Simulation summary

Fr2PdP2 (#63) by r2SCAN+rVV10 → shortest P–P distance 2.17 Å, nearest-neighbour Pd–P distance 2.41 Å, nearest-neighbour Fr–Pd distance 3.58 Å, nearest-neighbour Fr–P distance 3.67 Å
SrCu3Ag2 (P6/mmm) by DFT-r2SCAN → nearest-neighbour Cu–Ag distance 2.65 Å, nearest-neighbour Sr–Ag distance 3.12 Å
CaMg5Au2 (#71) by DFT-r2SCAN → nearest-neighbour Mg–Au distance 2.71 Å, nearest-neighbour Ca–Au distance 3.22 Å
Cu3Cr4O12 (#204) by r2SCAN+U → nearest-neighbour Cu–O distance 1.84 Å, nearest-neighbour Cr–O distance 1.91 Å
Ni5InAs (#123) by DFT-r2SCAN → nearest-neighbour Ni–As distance 2.32 Å, nearest-neighbour Ni–In distance 2.63 Å, shortest Ni–Ni distance 2.63 Å
C2H8BrN (#15) by r2SCAN+rVV10 → nearest-neighbour H–N distance 1.04 Å, nearest-neighbour C–H distance 1.09 Å, nearest-neighbour H–Br distance 2.22 Å
Sr2SnS4 (#14) by r2SCAN+rVV10 → nearest-neighbour Sn–S distance 2.36 Å, nearest-neighbour Sr–S distance 2.90 Å
Ni9AlSb2 (P4/mmm) by DFT-r2SCAN → nearest-neighbour Ni–Al distance 2.50 Å, shortest Ni–Ni distance 2.50 Å, nearest-neighbour Ni–Sb distance 2.58 Å
ScTa(PO4)2(SO4) (#9) by DFT-r2SCAN → nearest-neighbour S–O distance 1.44 Å, nearest-neighbour P–O distance 1.49 Å, nearest-neighbour Ta–O distance 1.89 Å, nearest-neighbour Sc–O distance 2.02 Å
Y2Mg3 (#123) by DFT-r2SCAN → shortest Mg–Mg distance 3.14 Å, nearest-neighbour Y–Mg distance 3.27 Å
RbPbBiO3 (#11) by DFT-r2SCAN → nearest-neighbour Bi–O distance 2.08 Å, nearest-neighbour Pb–O distance 2.25 Å, nearest-neighbour Rb–O distance 2.87 Å
LiPdGeO4 (#74) by DFT-r2SCAN → nearest-neighbour Ge–O distance 1.91 Å, nearest-neighbour Li–O distance 2.02 Å, nearest-neighbour Pd–O distance 2.03 Å
RbMgNpBr6 (P-31c) by r2SCAN+U → nearest-neighbour Mg–Br distance 2.70 Å, nearest-neighbour Np–Br distance 2.91 Å, nearest-neighbour Rb–Br distance 3.45 Å
Sn(NH3)2F4 (#14) by r2SCAN+rVV10 → nearest-neighbour N–H distance 1.02 Å, nearest-neighbour H–F distance 1.84 Å, nearest-neighbour Sn–F distance 1.97 Å
ZrPdAl2 (#62) by DFT-r2SCAN → nearest-neighbour Pd–Al distance 2.51 Å, nearest-neighbour Zr–Al distance 2.89 Å
VSn2 (#140) by DFT-r2SCAN → shortest V–V distance 2.74 Å, nearest-neighbour V–Sn distance 2.88 Å
Mg3Si4O10(O2) (#9) by r2SCAN+rVV10 → shortest O–O distance 1.59 Å, nearest-neighbour Si–O distance 1.62 Å, nearest-neighbour Mg–O distance 1.91 Å
BaMgSiSe4 (#11) by r2SCAN+rVV10 → nearest-neighbour Si–Se distance 2.24 Å, nearest-neighbour Mg–Se distance 2.57 Å, nearest-neighbour Ba–Se distance 3.31 Å
K2Zn2MnTe4 (#12) by r2SCAN+rVV10 → nearest-neighbour Zn–Te distance 2.59 Å, nearest-neighbour Mn–Te distance 2.89 Å, nearest-neighbour K–Te distance 3.57 Å
Ra4SrH10 (#166) by DFT-r2SCAN → nearest-neighbour Sr–H distance 2.51 Å, nearest-neighbour Ra–H distance 2.80 Å
Ti2ICl3 (#31) by r2SCAN+U+rVV10 → nearest-neighbour Ti–Cl distance 2.57 Å, nearest-neighbour Ti–I distance 2.89 Å
Tl2HgI2F2 (#12) by r2SCAN+rVV10 → nearest-neighbour Hg–F distance 2.42 Å, nearest-neighbour Tl–F distance 2.54 Å, nearest-neighbour Hg–I distance 2.95 Å
EuCdSn (#186) by DFT-r2SCAN → nearest-neighbour Cd–Sn distance 2.93 Å, nearest-neighbour Eu–Cd distance 3.26 Å
Zr2MnCu (P4/mmm) by DFT-r2SCAN → nearest-neighbour Zr–Cu distance 2.83 Å, nearest-neighbour Zr–Mn distance 2.91 Å